| Crystal | Space group | System | Method | Remark | Result |
|---|---|---|---|---|---|
| Au3In2PdSn3 | No. 156 | - | HSE06 | - | volume 23.3 Å³ per atom |
| IrNi5TaW | No. 38 | - | r2SCAN | - | density 14.28 g/cm³; mean distance to the nearest neighbour 2.525 Å; lattice constant a 4.262 Å; lattice constant b 5.184 Å; lattice constant c 8.950 Å; mean distance from the Ni site to its 12 nearest neighbours 2.591 Å |
| 87R-SiC | R3m | +2.4% biaxial strain in the (0001) plane | r2SCAN | - | energy relative to the unstrained cell 21.91 meV/atom; mean in-plane stress, positive in tension 13.49 GPa |
| FeCo3Au3 | Cm | - | r2SCAN | - | magnetic moment 1.26 μB per atom |
| C28H24N2O4S4 | No. 2 | pressurized to 3 GPa | HSE06+D3(BJ) | - | calculated smallest direct gap 1.691 eV; hole mass (harmonic mean over directions) 8.240 m_e |
| K2NiF4-type Ca2GeO4 | I4/mmm | - | HSE06 | - | onset of strong absorption (10 per μm) 6.531 eV; reflectance at 589 nm 8.626 %; refractive index at 589 nm 1.832; extinction coefficient at 589 nm 0.000; refractive index at 193 nm 2.197; extinction coefficient at 193 nm 0.129 |
| PbCd2ZnSe4 | P1 | P1 order with 58% unlike pairs | OFR2 | doubtful: it includes the strain energy of another functional's geometry | formation energy -0.59 eV per atom |
| CaO9Ta7 | No. 123 | - | MACE-MPA-0 (machine-learned potential) | - | elastic constant C44 56.05 GPa; Poisson's ratio (Hill average) 0.338; longitudinal speed of sound in a polycrystal 5.169 km/s; transverse speed of sound in a polycrystal 2.556 km/s; elastic Debye temperature 364.6 K |
| CaMnO2 | No. 123 | up-down-up-down spin configuration | WC | - | magnetic moment 0.00 μB per atom |
| Lu2SiZn | No. 123 | - | TM | - | calculated band gap 0.00 eV |
| Al4NP2As | P3m1 | - | GFN1-xTB (tight binding) | - | lowest optical phonon at the zone centre (negative if imaginary) 48.96 cm⁻¹ |
| Ga3Ge2O14Sr3Ta | No. 150 | - | PBEsol | - | lowest optical phonon at the zone centre (negative if imaginary) 53.24 cm⁻¹; mean electronic relative permittivity 3.671; long-wavelength refractive index (mean over directions) 1.916; birefringence (extraordinary less ordinary index) 0.075 |
| BrClIn2Te2 | No. 8 | - | MS-PBEl | doubtful: it includes the strain energy of another functional's geometry | formation energy -0.60 eV per atom |
| C6H11NO5 | No. 1 | +1% axial strain in the [010] direction | DD-r2SCANH | - | calculated smallest direct gap 9.354 eV |
| Au6GdSi2 | No. 123 | - | PBEsol | - | formation energy -0.39 eV per atom |
| Ba2GeSnZn2 | No. 187 | +1.5% axial strain in the [0001] direction | r2SCAN | doubtful | energy relative to the unstrained cell 0.849 meV/atom |
| Al6CoLa | No. 123 | - | HSE06 | - | density of states within about 0.2 eV of the Fermi level 0.354 states/eV per atom; shear modulus (Hill average) 55.28 GPa; Young's modulus (Hill average) 138.0 GPa; elastic constant C11 157.1 GPa; elastic constant C12 59.62 GPa; elastic constant C13 55.75 GPa |
| AlSSbZn | No. 160 | same cell size and shape as CdAlSbS | r2SCAN | - | mean distance to the nearest neighbour 2.495 Å; mean distance from the Zn site to its 4 nearest neighbours 2.636 Å |
| SnTa2Te6 | No. 12 | - | rVV10 | - | formation energy -0.21 eV per atom |
| CaCdHP | No. 186 | +2% biaxial strain in (0001), no Poisson relaxation | PET-OMat-S (machine-learned potential) | - | energy relative to the unstrained cell 6.167 meV/atom; mean in-plane stress, positive in tension 2.448 GPa |
| BrF6Li | No. 166 | - | PBEsol | - | electron effective mass 2.62 electron masses |
| Mo2SSe3 | No. 156 | -1.5% biaxial strain parallel to (0001) | r2SCAN+D3(BJ) | - | lattice constant a 3.219 Å; lattice constant c 12.91 Å; density 6.606 g/cm³; mean distance to the nearest neighbour 2.476 Å; shortest distance from Mo to its first shell of neighbours 2.404 Å; longest distance from Mo to its first shell of neighbours 2.518 Å |
| IrNi3Ti4 | No. 166 | +1.6% biaxial strain parallel to (0001) | r2SCAN | - | density of states within about 0.2 eV of the Fermi level 1.192 states/eV per atom; energy relative to the unstrained cell 5.327 meV/atom; mean in-plane stress, positive in tension 3.912 GPa |
| β-Cr2N | - | - | PBEsol | - | elastic constant C33 446.8 GPa; elastic constant C44 183.2 GPa; Poisson's ratio (Hill average) 0.286; longitudinal speed of sound in a polycrystal 8.667 km/s; transverse speed of sound in a polycrystal 4.741 km/s; elastic Debye temperature 747.3 K |
| LuAsO4 | I41/a | - | HSE06 | - | calculated band gap 5.80 eV |
| Ge2NbSi4W2 | No. 42 | - | WC | doubtful: it includes the strain energy of another functional's geometry | formation energy -0.33 eV per atom |
| BiCu2ScSe4 | No. 25 | - | PET-OMat-S+D3(BJ) (machine-learned potential) | - | volume 25.4 Å³ per atom |
| Zn4SeSTe2 | I-4 | - | SevenNet-l3i5 (machine-learned potential) | - | volume 25.5 Å³ per atom |
| As2Te | No. 164 | pressurized to 0.5 GPa | r2SCAN+D3(BJ) | - | change in volume -1.229 % |
| BaClSe2Y | No. 123 | - | r2SCAN | - | hole mass (harmonic mean over directions) 0.527 m_e; shear modulus (Hill average) 25.13 GPa; Young's modulus (Hill average) 64.38 GPa; elastic constant C11 105.9 GPa; elastic constant C12 26.05 GPa |
| Al4S3Te3 | No. 8 | - | r2SCAN | - | volume 28.1 Å³ per atom |
| Mo5Nb2W5 | No. 13 | +0.5% biaxial strain parallel to (001) | r2SCAN | - | lattice constant a 6.385 Å; lattice constant b 6.398 Å; lattice constant c 10.04 Å; density 13.54 g/cm³; mean distance to the nearest neighbour 2.738 Å; shortest distance from Mo to its first shell of neighbours 2.711 Å |